We ran r2SCAN on TaV2O (Cmcm) (no spin) and found that its formation enthalpy is -0.65 eV/atom.
When Rh₅Ga₆ (Immm, No. 71) is calculated with r2SCAN, the formation enthalpy is -0.68 eV/atom.